Simulation summary

Formula, Symmetry, Case, Method, Remark, Result
rocksalt-structured AlN with 12.5% of its cation sites taken by Li and 12.5% by V, -, "0 GPa, Al36Li6V6N48 quasirandom supercell, single configuration", r2SCAN+rVV10, not checked against measurements, lattice constant a 4.060 Å
rocksalt-structured Al0.75Sc0.25N with 8.33% of its cation sites taken by Zn and 8.33% by Hf, -, "0 GPa, Al28Sc12Hf4Zn4N48 quasirandom supercell, single configuration", r2SCAN, not checked against measurements, lattice constant a 4.251 Å
rocksalt-structured AlN with 12.5% of its cation sites taken by Be and 12.5% by Hf, -, "0 GPa, Al36Be6Hf6N48 quasirandom supercell, single configuration", r2SCAN+rVV10, not checked against measurements, lattice constant a 4.122 Å
TaAl3, I4/mmm, "D022 structure, under a constant hydrostatic pressure of 8 GPa", PBEsol, -, a 3.766 Å; c lattice constant 8.352 Å
B3-type Zn0.67Mg0.33O with Ca at 4.17% cation-site occupancy, -, "0 GPa, Zn30Mg16Ca2O48 quasirandom supercell, single configuration", PBEsol, not checked against measurements, lattice constant a 4.577 Å
B3-type ZnS with Ca at 25% cation-site occupancy, -, "0 GPa, Zn36Ca12S48 quasirandom supercell, single configuration", PBEsol, not checked against measurements, lattice constant a 5.538 Å
"cation–anion codoped Pca2₁ ZrO2 (La on 6.25% of cation sites, Cl on 3.12% of anion sites)", -, "0 GPa, Zr30La2O62Cl2 quasirandom supercell, single configuration", PBEsol, not checked against measurements, lattice constant a 5.318 Å; unit-cell edge b 5.116 Å; c-axis lattice constant 5.132 Å
perovskite-phase CaTiO3 with 1 zinc and 2 niobium co-substituted for titanium in every 8 formula units, -, "minimum-energy configuration among those sampled, fully optimized, P1 symmetry, a ≤ b ≤ c in pseudocubic notation", PBEsol, not checked against measurements, "a 3.826 Å; cell parameter along the b axis 3.842 Å; c lattice parameter 3.857 Å; volume per f.u. 56.68 Å3; avg. ∠M–X–M (X = anion linking MX₆ octahedra) 151.6 degrees; maximum absolute deviation of the lattice angles α, β, γ from 90° 1.5 degrees"
16-formula-unit rock-salt MgO supercell with 1 Sc_Mg and 1 N_O, -, "lowest-energy config. found, stress = 0, SG I4mm, pseudocubic a ≤ b ≤ c", PBEsol, not checked against measurements, a 4.238 Å; cell parameter along the b axis 4.238 Å; c lattice parameter 4.241 Å; volume per f.u. 19.04 Å3
"sphalerite-type AlN with Ga and Y occupying 8.33% and 8.33% of the cation sublattice, respectively", -, "0 GPa, Al40Ga4Y4N48 quasirandom supercell, single configuration", r2SCAN, not checked against measurements, lattice constant a 4.454 Å
perovskite CaTiO3 with 1 Cd for Ca in 8 formula units, -, "stress-free, space group Pm, pseudocubic axes a ≤ b ≤ c", PBEsol, not checked against measurements, a 3.796 Å; cell parameter along the b axis 3.803 Å; c lattice parameter 3.813 Å; volume per f.u. 55.04 Å3
perovskite SrTiO3/SrHfO3 (001) superlattice, -, "(2,2) stacking, σ = 0, Pmc2₁, pseudocubic setting, a ≤ b", LDA, not checked against measurements, "a 3.962 Å; cell parameter along the b axis 3.962 Å; c lattice parameter 3.937 Å; volume per f.u. 61.78 Å3; avg. ∠M–X–M (X = anion linking MX₆ octahedra) 160.8 degrees; maximum absolute deviation of the lattice angles α, β, γ from 90° 0.1 degrees"
rocksalt-structured AlN with 4.17% of its cation sites taken by Be and 4.17% by Ge, -, "0 GPa, Al44Be2Ge2N48 quasirandom supercell, single configuration", LDA, not checked against measurements, lattice constant a 4.011 Å
planar-constrained hexagonal h-AlN with 8.33% of the cations replaced by Mg and 8.33% by Hf, -, "epitaxially strained to the (0001) plane of the wurtzite phase at +3% biaxial strain, single Al40Mg4Hf4N48 SQS", r2SCAN, not checked against measurements, lattice constant a 3.270 Å; c-axis lattice constant 4.335 Å
perovskite-phase SrZrO3 with 1 magnesium and 1 tungsten co-substituted for zirconium in every 8 formula units, -, "lowest-energy config. found, stress = 0, SG P-1, pseudocubic a ≤ b ≤ c", LDA, not checked against measurements, "a 4.021 Å; cell parameter along the b axis 4.026 Å; c lattice parameter 4.029 Å; volume per f.u. 65.22 Å3; avg. ∠M–X–M (X = anion linking MX₆ octahedra) 156.1 degrees; maximum absolute deviation of the lattice angles α, β, γ from 90° 0.4 degrees"
polar o-Hf0.75Zr0.25O2 with 6.25% of the cations replaced by Si, -, "0 GPa, Hf23Zr7Si2O64 quasirandom supercell, single configuration", PBEsol, not checked against measurements, lattice constant a 5.272 Å; unit-cell edge b 4.995 Å; c-axis lattice constant 5.022 Å
"ZnO, layered hexagonal, buckling suppressed by constraint, Hf dopant on 2.08% and compensating V_cation on 2.08% of cation sites", -, "0 GPa, Zn46HfO48 quasirandom supercell, single configuration", r2SCAN, not checked against measurements, lattice constant a 3.413 Å; c-axis lattice constant 4.519 Å
planar-constrained hexagonal h-GaN with 8.33% of the cations replaced by Li and 16.7% by Zr, -, "0 GPa, Ga36Zr8Li4N48 quasirandom supercell, single configuration", r2SCAN+rVV10, not checked against measurements, lattice constant a 3.401 Å; c-axis lattice constant 4.625 Å
wurtzite ZnO with Na on 8.33% of the cation sites and B on 8.33% of the cation sites, -, "stress-free, one quasi-random Zn40Na4B4O48 cell", PBEsol, not checked against measurements, lattice constant a 3.238 Å; c-axis lattice constant 5.136 Å
"sphalerite-type GaN with Be and Si occupying 12.5% and 12.5% of the cation sublattice, respectively", -, "0 GPa, Ga36Be6Si6N48 quasirandom supercell, single configuration", PBEsol, not checked against measurements, lattice constant a 4.393 Å
planar-constrained hexagonal h-AlN with 16.7% of the cations replaced by Mg and 16.7% by Hf, -, "epitaxially strained to the (0001) plane of the wurtzite phase at -2% biaxial strain, single Al32Mg8Hf8N48 SQS", PBEsol, not checked against measurements, lattice constant a 3.179 Å; c-axis lattice constant 4.609 Å
rocksalt-structured GaN with 8.33% of its cation sites taken by Be and 8.33% by Hf, -, "0 GPa, Ga40Be4Hf4N48 quasirandom supercell, single configuration", LDA, not checked against measurements, lattice constant a 4.216 Å
sphalerite-type Al0.75Sc0.25N with 2.08% Si occupancy of the cation sites and 2.08% C occupancy of the anion sites, -, "0 GPa, Al35Sc12SiCN47 quasirandom supercell, single configuration", LDA, not checked against measurements, lattice constant a 4.457 Å
planar-constrained hexagonal h-GaN with 4.17% of the cations replaced by Li and 4.17% by Ta, -, "0 GPa, Ga44Li2Ta2N48 quasirandom supercell, single configuration", r2SCAN+rVV10, not checked against measurements, lattice constant a 3.312 Å; c-axis lattice constant 4.699 Å
rutile TiO2 with 2 Ga for Ti and 1 O vacancy in 8 formula units, -, "lowest arrangement found, (110) film clamped to the lattice of SnO2, space group P1, the ideal rutile cell's axes a ≤ b", r2SCAN+rVV10, not checked against measurements; for one orientation of the dopants; the film keeps a shear from its dopants' order, a 4.543 Å; cell parameter along the b axis 4.584 Å; c lattice parameter 3.201 Å
perovskite SrTiO3/CaTiO3 (110) superlattice, -, "3 and 1 cation planes in turn, stress-free, space group Pnc2, pseudocubic axes a ≤ b", r2SCAN+rVV10, not checked against measurements, a 3.870 Å; cell parameter along the b axis 3.870 Å; c lattice parameter 3.903 Å; volume per f.u. 58.45 Å3; avg. ∠M–X–M (X = anion linking MX₆ octahedra) 165.4 degrees
layered hexagonal (held flat) ZnO with Ga on 4.17% of the cation sites and compensating vacancies on 2.08% of the cation sites, -, "stress-free, one quasi-random Zn45Ga2O48 cell", r2SCAN, -, lattice constant a 3.415 Å; c-axis lattice constant 4.463 Å
rutile TiO2 with 1 Ti replaced by Gd and 1 by Ta in a supercell of 16 formula units, -, "lowest-energy config. found, stress = 0, SG Cm, ideal rutile axes, a ≤ b", r2SCAN+rVV10, not checked against measurements; the rutile cell can't hold a distortion that may lower it, "a 4.621 Å; cell parameter along the b axis 4.621 Å; c lattice parameter 3.002 Å; volume per f.u. 32.05 Å3; maximum absolute deviation of the lattice angles α, β, γ from 90° 0.4 degrees"
Ruddlesden-Popper Sr5Ti4O13 with 1 Hf for Ti in 2 formula units, -, "stress-free, space group C2, the ideal Ruddlesden-Popper cell's axes a ≤ b", r2SCAN+rVV10, not checked against measurements, a 3.907 Å; cell parameter along the b axis 3.907 Å; c lattice parameter 36.177 Å; volume per f.u. 276.17 Å3; avg. ∠M–X–M (X = anion linking MX₆ octahedra) 174.1 degrees
zinc blende BeO, -, fully relaxed cell, r2SCAN+rVV10, -, lattice constant a 3.791 Å
"sphalerite-type GaN with Mg and Ta occupying 16.7% and 8.33% of the cation sublattice, respectively", -, "0 GPa, Ga36Mg8Ta4N48 quasirandom supercell, single configuration", r2SCAN, not checked against measurements, lattice constant a 4.565 Å
layered hexagonal (held flat) AlN with Mg on 37.5% of the cation sites and W on 12.5% of the cation sites, -, "stress-free, one quasi-random Al24Mg18W6N48 cell", PBEsol, not checked against measurements, lattice constant a 3.431 Å; c-axis lattice constant 4.270 Å